compound  symmetry  theory  states at the Fermi level [per eV per atom]
tetragonal As2LaPd4  P4_2/mnm  r²SCAN  0.60
orthorhombic CoS2Ti  Pnma  r²SCAN  0.22
tetragonal Au8LaNi4  I4/mmm  r²SCAN  0.49
orthorhombic CrFe5Pt6  Cmmm  r²SCAN  0.63